Calculated properties

| Formula | Space group | Case | Theory | Surface energy [J/m2] |
|---|---|---|---|---|
| tetragonal PtPb2 | No. 140 | (2 1 1) facet | r²SCAN | 0.42 |